Calculated properties

## SiH3CH3 on the PF3-modified Mo3Si(110) slab (silicon termination, initial PF3 surface density 3.7 per nm²), A = 1.35 nm²
rev-vdW-DF2 results
remark: the layer rearranges into a higher form than its reference, and a lower one may exist
minimum bond length from adsorbed-species silicon to surface molybdenum: 2.66 Å
shortest Si_ads–Si_surf distance: 2.72 Å
minimum bond length from adsorbed-species hydrogen to surface molybdenum: 1.79 Å
d_C–H of the adsorbed species: 1.10 Å
d_C–Si of the adsorbed species: 1.88 Å
longest Si–H bond in the adsorbed species: 1.73 Å